First-principles data

Crystal	Space group	System	Theory	Remark	Result
orthorhombic LaIrGe2	#63	-	rev-vdW-DF2	-	V/N 21 Å³/atom
tetragonal PtCo3Al4	#123	ε_[110] = +1.5%, uniaxial	PBEsol	-	density of states within about 0.2 eV of the Fermi energy 0.385 states/eV per atom; elastic strain energy 2.201 meV atom⁻¹; σ_uniaxial (tensile > 0) 3.766 GPa
CsPbInBr5Cl	P1	-	mTASK	-	electron effective mass m* 2.46 m_0
monoclinic ordered In0.2Ga0.8P	#8	-	GFN1-xTB (tight binding)	-	Debye temperature from elastic constants 357.4 K
trigonal Ta3MoN2	#156	biaxial ε∥ = +1.5%, (0001) plane	r2SCAN	-	lattice parameter a 3.114 Å; lattice constant c 9.465 Å; ρ 13.93 g/cm^3; mean nearest-neighbor separation 2.159 Å; d_min(Mo–first shell) 2.144 Å; maximum first-shell bond length around molybdenum 2.144 Å
tetragonal Ba4CuAgAu2O8	#139	-	OFR2	doubtful: the average over energy may be far from the value at the Fermi level itself, and can even change the other way	density of states within about 0.4 eV of the Fermi energy 0.685 states/eV per atom
orthorhombic GaB2As3	#44	with the lattice vectors of GaB2P3	PBEsol+D3(BJ)	doubtful: the gap is so narrow that the bands may be crossed or inverted	calculated E_gap 0.0 eV
rhombohedral Fr4CaP2	#166	-	HSE06	-	E_f -0.2 eV atom⁻¹
trigonal In2AgAu3Sn3	#156	-	LDA	doubtful	density of states within about 0.2 eV of the Fermi energy 0.307 states/eV per atom
cubic Xe	#229	at 1.5 GPa	LDA	-	V/N 44 Å³/atom
cubic Ba2SrRhSe6	#225	-	PET-OMat-S (machine-learned potential)	without LO-TO splitting	maximum zone-center phonon frequency (no LO-TO splitting) 235 cm⁻¹
monoclinic CaNb2S6	#12	ε_[100] = -3%, uniaxial	HSE06	-	calculated min. direct gap 1.836 eV; elastic strain energy 3.539 meV atom⁻¹; σ_uniaxial (tensile > 0) -1.413 GPa
CsAuHgS2	Cmme	-	PBEsol	-	calculated E_gap 1.5 eV
hexagonal Sc3Rh2Ag3	#189	with the lattice vectors of Sc3Co2Ag3	LDA	-	density of states within about 0.2 eV of the Fermi energy 0.541 states/eV per atom
rhombohedral MnRuCoGa	#160	-	PBEsol	doubtful	ρ 9.684 g/cm^3; mean nearest-neighbor separation 2.492 Å; lattice parameter a 4.096 Å; lattice constant c 10.08 Å; ⟨dNN⟩ (Co site, 8-fold coordination) 2.512 Å
monoclinic BeCuGaS3	#9	with the lattice vectors of BeCuGaSe3	HSE06	-	calculated min. direct gap 2.117 eV